DFT results

| crystal | symmetry | case | method | barrier to splitting adsorbed NH3 in RPBE [eV] | barrier to splitting gaseous NH3 in RPBE [eV] | energy of NH3's fragments side by side in RPBE [eV] | transition-state energy for splitting NH3 in RPBE [eV] | adsorption energy of whole NH3 in RPBE [eV] |
|---|---|---|---|---|---|---|---|---|
| Tb$_{2}$Cu$_{2}$Te (terbium copper telluride) | P-6m2, No. 187 | (0001) slab | RPBE | 1.26 | 0.46 | -1.04 | 0.46 | -0.80 |
| TmCuSi | P63/mmc | (10-12) surface | RPBE | 1.03 | 0.18 | -0.64 | 0.18 | -0.84 |
| SmAuSb$_{2}$ (samarium gold antimonide) | P4/nmm, No. 129 | (112) slab | RPBE | 1.53 | 0.75 | 0.25 | 0.75 | -0.78 |